DFT results

With rev-vdW-DF2, we obtain for Ru(C2H5)Cp(CO)2 adsorbed on Ru(0001) precovered with 3.1 C2H5 per nm² (1.59 nm² cell) a nearest-neighbor distance from adsorbate Ru to surface Ru of 2.82 Å, a shortest C-Ru distance (adsorbate C, surface Ru) of 2.08 Å, a shortest O-Ru distance (adsorbate O, surface Ru) of 2.14 Å, a longest Ru–C bond in the adsorbed species of 2.38 Å, a largest C-C bond length inside the adsorbate of 1.52 Å and a longest C–O bond in the adsorbed species of 1.27 Å.